{"compound": "Cu (001)–ε-TaN-structured TaN (10−11) interface", "method": "r²SCAN+rVV10", "interfacial cleavage energy [J m⁻²]": 2.75, "work of adhesion Wad (at most 2γ_metal) [J m⁻²]": 2.75, "Young contact angle θY [deg]": 68.9, "interfacial spacing d [Å]": 1.60}
{"compound": "YPd3 (111)/WS2 (0001)", "method": "r²SCAN+rVV10 with HSE06 band edges", "remark": "this method failed a lab check: a barrier's change between two metals on one substrate", "electron barrier height [eV]": 0.526, "hole barrier height [eV]": 0.978}
{"compound": "GaS/WSe2 vdW heterojunction", "method": "r²SCAN+rVV10", "binding energy per unit area [meV/Å^2]": 14.9, "vdW gap width [Å]": 3.52, "interface dipole energy [eV]": -0.0198}
{"compound": "Ba2ZrS4 (001)/Ge (111) stack", "method": "r²SCAN+rVV10", "work of separation (WoS) [J m⁻²]": 0.831, "shortest nearest-neighbour distance across the interface [Å]": 2.32, "interface dipole potential [eV]": -1.86}
{"compound": "Zn2AsI", "space_group": "I-42d", "system": "(101) surface", "method": "r²SCAN+rVV10", "E_surf [J m⁻²]": 0.42}
{"compound": "Pm-3m SmRh(100) on P3121 GeO2(10-11), fit 2", "method": "r²SCAN+rVV10", "shortest nearest-neighbour distance across the interface [Å]": 2.28}
{"compound": "ThCu2P2 (0001)/HfS3 (001)", "method": "r²SCAN+rVV10 with HSE06 band edges", "valence-band edge of ThCu2P2 above that of HfS3 [eV]": 1.78, "conduction-band edge of ThCu2P2 above that of HfS3 [eV]": 0.190}
{"compound": "ZnO/Mg0.375Zn0.625O on ZnO(10−10)", "method": "HSE06 + spin-orbit coupling", "remark": "this method failed a lab check: barrier for holes", "valence-band edge of ZnO above that of Mg0.375Zn0.625O [eV]": 0.351}
{"compound": "Ti (0001)/YOF (0001) stack", "method": "r²SCAN+rVV10", "remark": "this method failed a lab check: work of separation", "work of separation (WoS) [J m⁻²]": 0.915}
{"compound": "junction between AlSb and InP, (001) orientation, at the in-plane lattice constant of InAs0.375P0.625", "method": "HSE06 + spin-orbit coupling", "conduction-band edge of InP above that of AlSb [eV]": -0.722, "valence-band edge of AlSb above that of InP [eV]": 0.763, "calculated bandgap of AlSb [eV]": 1.21, "calculated bandgap of InP [eV]": 1.25}
{"compound": "ordered ZnSe0.25S0.75", "space_group": "P-43m", "method": "r²SCAN", "magnetization M [Bohr magnetons per atom]": 0.00}
{"compound": "junction between Ca0.5Pb0.5HfO3 and K0.5Na0.5TaO3, (001) orientation, at the in-plane lattice constant of Ca0.5Pb0.5HfO3", "method": "a dielectric-dependent hybrid + spin-orbit coupling", "remark": "this method failed a lab check: barrier for electrons", "conduction-band edge of K0.5Na0.5TaO3 above that of Ca0.5Pb0.5HfO3 [eV]": -1.59}
{"compound": "SnSe2/HfSe3 vdW heterojunction", "method": "HSE06 with r²SCAN's spin-orbit shift", "calculated bandgap of HfSe3 [eV]": 1.05, "calculated bandgap of SnSe2 [eV]": 1.45}
{"compound": "AlTi/a-SiO2", "method": "r²SCAN", "remark": "a learned potential made the glass", "effective metal work function [eV]": 4.08, "work function of the separated electrode [eV]": 4.02, "unrelaxed work of separation [J m⁻²]": 1.28}
{"compound": "ZrRh3 (111)/CuAl2 (110) stack", "method": "r²SCAN+rVV10", "work of separation (WoS) [J m⁻²]": 4.49, "shortest nearest-neighbour distance across the interface [Å]": 2.44, "ΔΦ (ZrRh3 relative to CuAl2) [eV]": -0.0178}
{"compound": "Fm-3m BaO(100) on Pnma CaZrO3(010)", "method": "r²SCAN+rVV10 with HSE06 band edges", "valence-band edge of BaO above that of CaZrO3 [eV]": 0.523, "conduction-band edge of BaO above that of CaZrO3 [eV]": -1.88}
{"compound": "P21/c Co2Al9(001) on I4/mmm Ba2ZnN2(110)", "method": "r²SCAN+rVV10", "remark": "this method failed a lab check: work of separation", "work of separation (WoS) [J m⁻²]": 1.61}
{"compound": "hexagonal CuAlO2 (10-10)/Si3Ge (110) [diamond structure (100)], coincidence cell 2", "method": "r²SCAN+rVV10 with HSE06 band edges", "valence-band edge of CuAlO2 above that of Si3Ge [eV]": -1.29, "conduction-band edge of CuAlO2 above that of Si3Ge [eV]": 1.39}
{"compound": "Mg (10-10)/Dy2O3 (110) stack", "method": "r²SCAN+rVV10", "shortest nearest-neighbour distance across the interface [Å]": 1.99, "interface dipole potential [eV]": 2.34}
{"compound": "YOF (0001)/KLuS2 (0001) stack", "method": "r²SCAN+rVV10", "work of separation (WoS) [J m⁻²]": 0.275, "shortest nearest-neighbour distance across the interface [Å]": 2.93, "interface dipole potential [eV]": 0.640}
{"compound": "Cmc21 K2Se3(010) on I4/m XeIF7(001)", "method": "r²SCAN+rVV10", "work of separation (WoS) [J m⁻²]": 1.09, "shortest nearest-neighbour distance across the interface [Å]": 2.52, "interface dipole potential [eV]": -5.07}
{"compound": "PaN (110)/Rh2O3 (001)", "method": "r²SCAN+rVV10 with HSE06 band edges", "remark": "this method failed a lab check: a barrier's change between two metals on one substrate", "electron barrier height [eV]": 0.972, "hole barrier height [eV]": 1.59}
{"compound": "Cu2ZnGeS4 (001)/Cu3TaS4 (100) stack", "method": "r²SCAN+rVV10", "shortest nearest-neighbour distance across the interface [Å]": 2.25}
{"compound": "Pmc21 AlInN2(010) [wurtzite (10-10)] on Pnna BiTaO4(010)", "method": "r²SCAN+rVV10", "work of separation (WoS) [J m⁻²]": 1.10, "shortest nearest-neighbour distance across the interface [Å]": 2.21, "interface dipole potential [eV]": 0.470}
{"compound": "312 MAX phase Ti3SnC2", "method": "r²SCAN+rVV10", "r2SCAN+rVV10 work of adhesion Wad with Ru(0001) [J m⁻²]": 5.38, "r2SCAN+rVV10 wetting ratio with Ru(0001)": 0.834}
{"compound": "R-3 YI3(0001) on P-3m1 CaMg2Bi2(0001)", "method": "r²SCAN+rVV10 with HSE06 band edges", "valence-band edge of YI3 above that of CaMg2Bi2 [eV]": -3.43, "conduction-band edge of YI3 above that of CaMg2Bi2 [eV]": -0.619}
{"compound": "Fm-3m RbCl(100) on P212121 Ag2GeO3(001)", "method": "r²SCAN+rVV10", "work of separation (WoS) [J m⁻²]": 0.631, "shortest nearest-neighbour distance across the interface [Å]": 2.48, "interface dipole potential [eV]": -2.35}
{"compound": "Se (10-10)/hexagonal CdS (10-10) stack", "method": "r²SCAN+rVV10", "work of separation (WoS) [J m⁻²]": 0.285, "shortest nearest-neighbour distance across the interface [Å]": 3.02, "interface dipole potential [eV]": -0.375}
{"compound": "Ir (111)/KNdTe2 (0001) stack", "method": "r²SCAN+rVV10", "remark": "this method failed a lab check: work of separation", "work of separation (WoS) [J m⁻²]": 0.482}
{"compound": "MgO (100)/SiC2N4 (100)", "method": "r²SCAN+rVV10 with HSE06 band edges", "valence-band edge of MgO above that of SiC2N4 [eV]": -0.892, "conduction-band edge of MgO above that of SiC2N4 [eV]": 0.238}
{"compound": "junction between GaN and In0.0625Al0.1875Ga0.75N, (10−10) orientation, at the in-plane lattice constant of GaN", "method": "HSE06 + spin-orbit coupling", "remark": "this method failed a lab check: barrier for holes", "valence-band edge of GaN above that of In0.0625Al0.1875Ga0.75N [eV]": 0.0631}
{"compound": "junction between β-Al0.25In0.5Ga1.25O3 and β-Al0.75In0.5Ga0.75O3, (001) orientation, at the in-plane lattice constant of β-In0.5Ga1.5O3", "method": "a dielectric-dependent hybrid + spin-orbit coupling", "conduction-band edge of β-Al0.75In0.5Ga0.75O3 above that of β-Al0.25In0.5Ga1.25O3 [eV]": 0.186, "calculated bandgap of β-Al0.25In0.5Ga1.25O3 [eV]": 4.47, "calculated bandgap of β-Al0.75In0.5Ga0.75O3 [eV]": 4.78}